## Al3Sc(111) / TaN(0001) (WC type, Ta-terminated) coincidence interface containing interstitial C, most stable solute position, Γ = 1/0.87 atoms/nm², 1:4 interface supercell, twisted by 0°, TaN lattice strained -1.6% and -1.6%
r²SCAN results
remark: an idealized interface, with no sites tried inside the TaN
nearest Al neighbour distance from the C solute: 1.98 Å
nearest Sc neighbour distance from the C solute: 2.12 Å
nearest Ta neighbour distance from the C solute: 2.16 Å
Voronoi cell volume of the C solute: 9.4 Å3

## C at the coincidence interface of Al(111) with Al2-terminated α-Al2O3(0001), most stable solute position, Γ = 1/0.83 atoms/nm², 3:1 interface supercell, twisted by 30°, Al2O3 lattice strained 2.8% and 2.8%
r²SCAN results
remark: an idealized interface, with no sites tried inside the Al2O3; the interface's composition is only metastable; a lower, rearranged form isn't counted
nearest Al neighbour distance from the C solute: 1.85 Å
Q_Bader(C solute): -2.95 e
Voronoi cell volume of the C solute: 11.4 Å3